Within ωB97M-V/SMD//B3LYP-D4, the fourth transition state in the aqueous cleavage of the Si-Si bond of Si(OSiH3)3-SiH3 (a cluster model of silicon under its native oxide) by water (3 further explicit waters, in pure water, associative path; at this point: 2 H transfers) is found to have an IAO atomic charge at the Si centre of 1.93 e and an IAO-derived partial atomic charge on the Si being displaced of -0.23 e. Within ωB97M-V/SMD//B3LYP-D4, the fourth transition state in the aqueous cleavage of the Si-Sn bond of SiF3-SnH3 (a cluster model of SiGeSn) by HF2⁻ (3 further explicit waters, etchant at 1 mol/L, associative path; at this point: H transfer) is found to have an IAO atomic charge at the Si centre of 2.10 e and an IAO-derived partial atomic charge on the Sn being displaced of 0.11 e. Within ωB97M-V/SMD//B3LYP-D4, the intermediate in the aqueous cleavage of the Si-Si bond of Si(OH)-Si across the dimer of a nine-atom cage cut from Si(100) and capped with H (a cluster model of silicon) by OH⁻ (3 further explicit waters, etchant at 1 mol/L, direct path with no adduct; at this point: with the bond broken and a new group on the center) is found to have an IAO atomic charge at the Si centre of 1.10 e and an IAO-derived partial atomic charge on the Si being displaced of -0.41 e. the second intermediate in the aqueous cleavage of the Si-Ge bond of Si(GeH3)(OH)2-GeH3 (a cluster model of SiGe) by water (3 further explicit waters, in pure water, associative path; at this point: with the bond broken and a new group on the center) was studied in ωB97M-V/SMD//B3LYP-D4, where its IAO atomic charge at the Si centre equals 1.55 e and its IAO-derived partial atomic charge on the Ge being displaced equals -0.32 e. the third transition state in the aqueous cleavage of the Si-Si bond of SiH3-SiH3 (a cluster model of silicon) by water (helped by NH3) (3 further explicit waters, etchant at 1 mol/L, associative path; at this point: H transfer) was studied in ωB97M-V/SMD//B3LYP-D4, where its IAO atomic charge at the Si centre equals 1.01 e and its IAO-derived partial atomic charge on the Si being displaced equals -0.11 e. Within ωB97M-V/SMD//B3LYP-D4, the second transition state in the aqueous cleavage of the Si-C bond of Si(OH)3-CH2SiH3 (a cluster model of SiC or SiCO) by HF (1 further explicit water, etchant at 1 mol/L, dissociative path; at this point: Si-F forms and 2 H transfers) is found to have an IAO atomic charge at the Si centre of 1.87 e, an IAO-derived partial atomic charge on the C being displaced of -0.89 e and a Wiberg bond index of the forming Si–F bond of 0.09. Within ωB97M-V/SMD//B3LYP-D4, the second intermediate in the aqueous cleavage of the Si-Ge bond of Si(OSiH3)3-GeH3 (a cluster model of SiGe under its native oxide) by water (3 further explicit waters, in pure water, associative path; at this point: with the bond broken and a new group on the center) is found to have an IAO atomic charge at the Si centre of 1.95 e and an IAO-derived partial atomic charge on the Ge being displaced of -0.31 e. Within ωB97M-V/SMD//B3LYP-D4, the fourth transition state in the aqueous cleavage of the Si-Si bond of Si(SiH3)F2-SiH3 (a cluster model of silicon) by HF2⁻ (3 further explicit waters, etchant at 1 mol/L, associative path; at this point: 2 H transfers) is found to have an IAO atomic charge at the Si centre of 1.69 e and an IAO-derived partial atomic charge on the Si being displaced of -0.20 e. the second intermediate in the aqueous cleavage of the Si-Si bond of SiH(OH)-SiH2 in the ring SiH(OH)(SiH2)3 (a cluster model of amorphous silicon) by F⁻ (3 further explicit waters, etchant at 1 mol/L, associative path; at this point: with the bond broken and a new group on the center) was studied in ωB97M-V/SMD//B3LYP-D4, where its IAO atomic charge at the Si centre equals 1.27 e, its IAO-derived partial atomic charge on the Si being displaced equals -0.36 e and its WBI of the newly formed Si–F bond equals 0.59. Within ωB97M-V/SMD//B3LYP-D4, the third transition state in the aqueous cleavage of the Si-Si bond of Si(OH)3-SiH3 (a cluster model of silicon) by water (helped by ethylenediamine) (3 further explicit waters, etchant at 1 mol/L, associative path; at this point: H transfer) (remark: a structure keeps a stray imaginary mode) is found to have an IAO atomic charge at the Si centre of 1.90 e and an IAO-derived partial atomic charge on the Si being displaced of -0.27 e. the second intermediate in the aqueous cleavage of the Si-Si bond of SiH(SiH3)2-SiH3 (a cluster model of silicon) by F⁻ with NH4⁺ (3 further explicit waters, etchant at 1 mol/L, its parts already together, associative path; at this point: with the bond broken and a new group on the center) was studied in ωB97M-V/SMD//B3LYP-D4, where its IAO atomic charge at the Si centre equals 0.72 e and its IAO-derived partial atomic charge on the Si being displaced equals -0.29 e. the fourth intermediate in the aqueous cleavage of the Si-Si bond of Si(OH)F2-SiH3 (a cluster model of silicon) by HF2⁻ (3 further explicit waters, etchant at 1 mol/L, associative path; at this point: with the bond broken and a new group on the center) was studied in ωB97M-V/SMD//B3LYP-D4, where its IAO atomic charge at the Si centre equals 2.06 e and its IAO-derived partial atomic charge on the Si being displaced equals -0.27 e. Within ωB97M-V/SMD//B3LYP-D4, the second transition state in the aqueous cleavage of the Si-Si bond of Si(SiH3)(OH)2-SiH3 (a cluster model of silicon) by water (helped by HF) (3 further explicit waters, etchant at 1 mol/L, direct path with no adduct; at this point: 2 H transfers) is found to have an IAO atomic charge at the Si centre of 1.51 e and an IAO-derived partial atomic charge on the Si being displaced of -0.02 e. Within ωB97M-V/SMD//B3LYP-D4, the third transition state in the aqueous cleavage of the Si-Ge bond of SiF3-GeH3 (a cluster model of SiGe) by HF (3 further explicit waters, etchant at 1 mol/L, associative path; at this point: Si-O forms and 2 H transfers) is found to have an IAO atomic charge at the Si centre of 2.21 e and an IAO-derived partial atomic charge on the Ge being displaced of -0.34 e. Within ωB97M-V/SMD//B3LYP-D4, the intermediate in the aqueous cleavage of the Si-Si bond of SiH2(OH)-Si(SiH3)3 (a cluster model of silicon) by water (3 further explicit waters, in pure water, direct path with no adduct; at this point: with the bond broken and a new group on the center) is found to have an IAO atomic charge at the Si centre of 1.38 e and an IAO-derived partial atomic charge on the Si being displaced of -0.56 e. Within ωB97M-V/SMD//B3LYP-D4, the third transition state in the aqueous cleavage of the Si-Si bond of Si(OSiH3)(SiH3)2-SiH3 (a cluster model of silicon under its native oxide) by F⁻ (3 further explicit waters, etchant at 1 mol/L, associative path; at this point: 2 H transfers) is found to have an IAO atomic charge at the Si centre of 1.11 e and an IAO-derived partial atomic charge on the Si being displaced of 0.11 e.